Calculated properties

Formula, Symmetry, Functional, Result
Ni6IrPt, P4/mmm, r²SCAN, "Drude plasma energy ħΩ_p 5.93 eV; vF,rms 3.46 ×10⁵ m/s; ρ·λ 6.52 ×10⁻¹⁶ Ω m²; minimum plasma energy ħω_p 5.76 eV; largest intraband plasma frequency 6.01 eV; product of bulk resistivity and mean free path (ρ0λ) along the optimal axis 6.17 ×10⁻¹⁶ Ω m²"
Ba2Au4GaSi3, P-4m2, r²SCAN, "Drude plasma energy ħΩ_p 4.92 eV; vF,rms 6.84 ×10⁵ m/s; ρ·λ 14.3 ×10⁻¹⁶ Ω m²; minimum plasma energy ħω_p 4.04 eV; largest intraband plasma frequency 5.30 eV; product of bulk resistivity and mean free path (ρ0λ) along the optimal axis 12.0 ×10⁻¹⁶ Ω m²"
Ba2Sr6RhIr, Fm-3m, r²SCAN, "Drude plasma energy ħΩ_p 2.15 eV; vF,rms 3.89 ×10⁵ m/s; ρ·λ 43.4 ×10⁻¹⁶ Ω m²; transport spin polarization Pt -33 %"
Sc₃Hf₂TiN₆, "C2/m, monoclinic", r²SCAN, "Drude plasma energy ħΩ_p 4.96 eV; vF,rms 6.14 ×10⁵ m/s; ρ·λ 13.1 ×10⁻¹⁶ Ω m²; minimum plasma energy ħω_p 4.47 eV; largest intraband plasma frequency 5.39 eV; product of bulk resistivity and mean free path (ρ0λ) along the optimal axis 11.9 ×10⁻¹⁶ Ω m²"
PdPt₃Ag₂, "P-3m1, trigonal", r²SCAN, "Drude plasma energy ħΩ_p 6.37 eV; vF,rms 6.27 ×10⁵ m/s; ρ·λ 8.46 ×10⁻¹⁶ Ω m²; minimum plasma energy ħω_p 3.69 eV; largest intraband plasma frequency 7.35 eV; product of bulk resistivity and mean free path (ρ0λ) along the optimal axis 6.37 ×10⁻¹⁶ Ω m²"
Pd₈Pt₂Te, "C2/m, monoclinic", r²SCAN, "Drude plasma energy ħΩ_p 3.21 eV; vF,rms 2.42 ×10⁵ m/s; ρ·λ 13.6 ×10⁻¹⁶ Ω m²; minimum plasma energy ħω_p 2.96 eV; largest intraband plasma frequency 3.42 eV; product of bulk resistivity and mean free path (ρ0λ) along the optimal axis 12.3 ×10⁻¹⁶ Ω m²"
TbPdGa, "Pnma, orthorhombic", r²SCAN, "Drude plasma energy ħΩ_p 3.70 eV; vF,rms 4.40 ×10⁵ m/s; ρ·λ 16.7 ×10⁻¹⁶ Ω m²; minimum plasma energy ħω_p 3.00 eV; largest intraband plasma frequency 4.05 eV; product of bulk resistivity and mean free path (ρ0λ) along the optimal axis 14.2 ×10⁻¹⁶ Ω m²"
rhombohedral B₁₃N₂, -, r²SCAN, "Drude plasma energy ħΩ_p 0.96 eV; vF,rms 3.26 ×10⁵ m/s; ρ·λ 183 ×10⁻¹⁶ Ω m²; minimum plasma energy ħω_p 0.94 eV; largest intraband plasma frequency 0.99 eV; product of bulk resistivity and mean free path (ρ0λ) along the optimal axis 182 ×10⁻¹⁶ Ω m²"
TiMn₂Pt₉, "P4/mmm, tetragonal", r²SCAN, "Drude plasma energy ħΩ_p 4.35 eV; vF,rms 3.64 ×10⁵ m/s; ρ·λ 10.8 ×10⁻¹⁶ Ω m²; minimum plasma energy ħω_p 3.95 eV; largest intraband plasma frequency 4.53 eV; product of bulk resistivity and mean free path (ρ0λ) along the optimal axis 10.0 ×10⁻¹⁶ Ω m²"
Ba₃PtIn₃, "C2/m, monoclinic", r²SCAN, "Drude plasma energy ħΩ_p 2.68 eV; vF,rms 3.58 ×10⁵ m/s; ρ·λ 27.0 ×10⁻¹⁶ Ω m²; minimum plasma energy ħω_p 1.49 eV; largest intraband plasma frequency 3.91 eV; product of bulk resistivity and mean free path (ρ0λ) along the optimal axis 13.1 ×10⁻¹⁶ Ω m²"
GaTiSe₃, "P2₁/m, monoclinic", r²SCAN+rVV10, "Drude plasma energy ħΩ_p 0.92 eV; vF,rms 2.10 ×10⁵ m/s; ρ·λ 135 ×10⁻¹⁶ Ω m²; minimum plasma energy ħω_p 0.06 eV; largest intraband plasma frequency 1.40 eV; product of bulk resistivity and mean free path (ρ0λ) along the optimal axis 65.9 ×10⁻¹⁶ Ω m²"
ScHf₃, "Imm2, orthorhombic", r²SCAN, "Drude plasma energy ħΩ_p 3.14 eV; vF,rms 3.75 ×10⁵ m/s; ρ·λ 19.3 ×10⁻¹⁶ Ω m²; minimum plasma energy ħω_p 2.50 eV; largest intraband plasma frequency 3.69 eV; product of bulk resistivity and mean free path (ρ0λ) along the optimal axis 14.0 ×10⁻¹⁶ Ω m²"
Sr₂AgSi₂, "C2/m, monoclinic", r²SCAN, "Drude plasma energy ħΩ_p 2.45 eV; vF,rms 3.59 ×10⁵ m/s; ρ·λ 31.7 ×10⁻¹⁶ Ω m²; minimum plasma energy ħω_p 1.65 eV; largest intraband plasma frequency 3.17 eV; product of bulk resistivity and mean free path (ρ0λ) along the optimal axis 22.0 ×10⁻¹⁶ Ω m²"
Ca₂RhAu₃Ge₄, "P-4m2, tetragonal", r²SCAN, "Drude plasma energy ħΩ_p 4.86 eV; vF,rms 5.92 ×10⁵ m/s; ρ·λ 13.1 ×10⁻¹⁶ Ω m²; minimum plasma energy ħω_p 3.70 eV; largest intraband plasma frequency 5.34 eV; product of bulk resistivity and mean free path (ρ0λ) along the optimal axis 10.6 ×10⁻¹⁶ Ω m²"
Y₂CuIn, "Fm-3m, cubic", r²SCAN, "Drude plasma energy ħΩ_p 2.94 eV; vF,rms 3.54 ×10⁵ m/s; ρ·λ 21.1 ×10⁻¹⁶ Ω m²"
Ca₈Ir₂Ga, "C2/m, monoclinic", r²SCAN, "Drude plasma energy ħΩ_p 2.36 eV; vF,rms 2.73 ×10⁵ m/s; ρ·λ 26.5 ×10⁻¹⁶ Ω m²; minimum plasma energy ħω_p 2.25 eV; largest intraband plasma frequency 2.51 eV; product of bulk resistivity and mean free path (ρ0λ) along the optimal axis 23.5 ×10⁻¹⁶ Ω m²"
Ag7SeS3, Cm, r²SCAN, "Drude plasma energy ħΩ_p 1.72 eV; vF,rms 2.63 ×10⁵ m/s; ρ·λ 46.4 ×10⁻¹⁶ Ω m²; minimum plasma energy ħω_p 0.89 eV; largest intraband plasma frequency 2.42 eV; product of bulk resistivity and mean free path (ρ0λ) along the optimal axis 23.4 ×10⁻¹⁶ Ω m²"
Fe₅Ge, "P-3m1, trigonal", r²SCAN, "Drude plasma energy ħΩ_p 5.16 eV; vF,rms 4.59 ×10⁵ m/s; ρ·λ 11.2 ×10⁻¹⁶ Ω m²; minimum plasma energy ħω_p 4.35 eV; largest intraband plasma frequency 5.52 eV; product of bulk resistivity and mean free path (ρ0λ) along the optimal axis 9.76 ×10⁻¹⁶ Ω m²"
ZrNi₂In₅, "I4/mmm, tetragonal", r²SCAN, "Drude plasma energy ħΩ_p 4.06 eV; vF,rms 5.40 ×10⁵ m/s; ρ·λ 17.5 ×10⁻¹⁶ Ω m²; minimum plasma energy ħω_p 3.11 eV; largest intraband plasma frequency 4.46 eV; product of bulk resistivity and mean free path (ρ0λ) along the optimal axis 14.7 ×10⁻¹⁶ Ω m²"
CaV₂Ir₂, "I4/mmm, tetragonal", r²SCAN, "Drude plasma energy ħΩ_p 2.57 eV; vF,rms 2.81 ×10⁵ m/s; ρ·λ 22.6 ×10⁻¹⁶ Ω m²; minimum plasma energy ħω_p 2.52 eV; largest intraband plasma frequency 2.67 eV; product of bulk resistivity and mean free path (ρ0λ) along the optimal axis 18.1 ×10⁻¹⁶ Ω m²"
HfTi₄Ru, "C2/m, monoclinic", r²SCAN, "Drude plasma energy ħΩ_p 2.72 eV; vF,rms 2.47 ×10⁵ m/s; ρ·λ 18.7 ×10⁻¹⁶ Ω m²; minimum plasma energy ħω_p 2.43 eV; largest intraband plasma frequency 3.00 eV; product of bulk resistivity and mean free path (ρ0λ) along the optimal axis 15.2 ×10⁻¹⁶ Ω m²"
CoPdAu, P4/nmm, r²SCAN, "Drude plasma energy ħΩ_p 5.75 eV; vF,rms 5.06 ×10⁵ m/s; ρ·λ 10.4 ×10⁻¹⁶ Ω m²; minimum plasma energy ħω_p 5.60 eV; largest intraband plasma frequency 5.83 eV; product of bulk resistivity and mean free path (ρ0λ) along the optimal axis 9.41 ×10⁻¹⁶ Ω m²"
Sr2MgAu4Ge3, P-4m2, r²SCAN, "Drude plasma energy ħΩ_p 4.65 eV; vF,rms 6.62 ×10⁵ m/s; ρ·λ 16.3 ×10⁻¹⁶ Ω m²; minimum plasma energy ħω_p 4.48 eV; largest intraband plasma frequency 4.73 eV; product of bulk resistivity and mean free path (ρ0λ) along the optimal axis 15.1 ×10⁻¹⁶ Ω m²"
Hf2CoIr, P4/mmm, r²SCAN, "Drude plasma energy ħΩ_p 4.15 eV; vF,rms 4.78 ×10⁵ m/s; ρ·λ 14.9 ×10⁻¹⁶ Ω m²; minimum plasma energy ħω_p 1.90 eV; largest intraband plasma frequency 4.90 eV; product of bulk resistivity and mean free path (ρ0λ) along the optimal axis 10.9 ×10⁻¹⁶ Ω m²"